First-principles data

Calculations on a surface As atom (bonded to H and 3 In; 0.4 Å below the adsorbate-free surface's top heavy atom) beside the adsorbed product of the step NH3 → NH2* + H* (NH3 dissociates at a bond to H) on bare InAs(110) (coverage 0.64 per nm²) with HSE06 ΔSCF on r2SCAN+rVV10 geometries (remark: its lab check passed, but had no case like this; the product may have lower forms) yield an As 3d5/2 binding energy shift relative to the substrate peak of 0.57 eV.